Compound & Case & Functional & Remark & Result \\
\hline
reaction MoH2Cp2* → MoH2(cyclo[CCHCHCHCH])(Cp)* + H* on Mo(111) & - & harmonic transition-state theory on rev-vdW-DF2 & this method missed its lab check on barriers; it probably has a faster way to split; only an estimate, as no saddle converged; further bonds break past the saddle & reactive sticking coefficient at 300 °C (log10) 0.0 \\
the reaction Ru(CO)4* → Ru(CO)3* + CO* on Ru(0001) precovered with 9.8 H per nm² & 1.02 nm² cell & harmonic transition-state theory on r2SCAN+rVV10//rev-vdW-DF2 & the same calculation in rev-vdW-DF2 missed its lab check on clean surfaces' barriers; may be too fast, as any rise to the separated fragments isn't counted & log10 of the reactive sticking probability at 300 °C, assuming no blocking by the layer 0.0 \\